magnesium chloride (0001) (P-3m1) on top of barium fluoride (111) (Fm-3m) | r²SCAN+rVV10 with HSE06 band edges | valence offset (film less substrate): -0.230 eV | conduction offset (film less substrate): -2.06 eV